First-principles data

When As replacing N (AsN) in β-trisilicon tetranitride in P63/m (N sublattice position coordinated by 3 Si atoms, mean separation 1.73 Å, total spin magnetization 1 μB (charge state +1), 0 μB (charge state 0), metastable state of the 0 defect) is calculated with HISS (remark: one charge is never the lowest (negative U); such values missed their lab check), the emission width at 0 K (electron capture at charge +1) is 0.63 eV and the emission width at 0 K (hole capture at charge 0) is 0.60 eV.
We ran HISS on an In-vacancy complex (VSi–InSi) in elemental silicon (μ_tot(q = -1) = 2 μB, μ_tot(q = -2) = 1 μB) (remark: it has rearranged away from the named sites; the spin is unsure; such values missed their lab check) and found that its emission width at 0 K (hole capture at charge -2) is 0.05 eV.
We ran DFT-r2SCAN on interstitial B in monoclinic HfO2 in P21/c (net spin 1 μB at charge +2 and 0 μB at charge +1, in a metastable form at charge +1) (remark: one charge is never the lowest (negative U); the host also self-traps holes; such values missed their lab check) and found that its emission width at 0 K (hole capture at charge +1) is 0.59 eV.
When a K interstitial defect (K_i) in low quartz (silicon(IV) oxide) (spin-polarized, total moment 1 μB at charge state 0 and 0 μB at charge state -1, not the lowest-energy structure but a metastable one at charge state -1) is calculated with DD-r²SCAN (remark: one charge is never the lowest (negative U); such values missed their lab check), the emission width at 0 K (hole capture at charge -1) is 0.71 eV.